DFT results

Within HSE06 hybrid DFT, Ag1 Cs1 S1 in #198 is found to have a computed smallest direct gap of 2.27 eV.
ordered HgBr$_{0.5}$Cl$_{0.5}$ in #107 was studied in HSE06 hybrid DFT, where its computed smallest direct gap equals 3.81 eV.
Within HSE06 hybrid DFT, B2 Ca1 H2 O5 in #121 is found to have a computed smallest direct gap of 6.89 eV.
Within HSE06 hybrid DFT, LuAcCl6 in P312 is found to have a computed smallest direct gap of 6.41 eV.